- AgBaBiSe₃ (P2₁/m), (010) facet, 6.4 Å film: HSE calculated band gap 1.67 eV
- AgBa₂Pt₃Sn₄ (P4̄m2), neutral tin vacancy (VSn) (site 3 of 3), 30-atom cell, from the pure elements: GGA-PBEsol formation energy 1.87 eV
- AuNi₂Zr₂ (P4/mbm), zirconium-site tungsten (WZr), 1 in 12: r²SCAN density of states within about 0.4 eV of the Fermi level 0.667 states/eV per atom
- Al₆AsP₄Sb (Pm), neutral interstitial arsenic (Asᵢ), 48-atom cell: r2SCAN+rVV10 net spin moment of the cell 0.965 μB, largest spin moment on one atom 0.189 μB
- In₂N₆Sc₃Y (P3m1), nitrogen-site sulfur (SN) (site 1 of 6), 1 in 24: GGA-PBEsol (remark: doubtful) substitution energy 0.60 eV
- Ge₄Hf₂Ta₄TiV (Amm2): PET-MAD-S 1.6 (machine-learned potential) volume 17.4 Å³ per atom
- stannite-type Cu₂S₄SnZn, sulfur-site oxygen (OS), 1 in 16: r²SCAN lattice constant a 5.368 Å, lattice constant c 10.73 Å, mean distance from the doped site to its 4 nearest neighbours 2.130 Å, change in volume per atom -2.469 %
- Co₆Si₆Ti (P6/mmm), (101̄1) facet, 3.6 Å film: GGA-PBEsol surface energy 2.33 J/m²
- CrMn2Pt (P4/mmm), Cu substituting for Mn, 6.25% Cu: GGA-PBEsol (remark: doubtful) lattice constant a 3.709 Å, lattice constant c 3.602 Å, mean distance from the doped site to its 12 nearest neighbours 2.625 Å, change in volume per atom 0.504 %
- tetragonal Mg₂O₄Ti, magnesium-site bismuth (BiMg) (6-fold site), 1 in 8: mTASK net spin moment of the cell 1 μB, largest spin moment on one atom 0.882 μB
- CrWN2 (Cm): PBEsol+DMFT largest lasting moment of a d shell in the paramagnet 2.363 μB, largest instantaneous moment of a d shell 2.800 μB
- CdSbO2Cl (P21/m), (010) surface, 8.0 Å film: GGA-PBEsol ionization potential 6.07 eV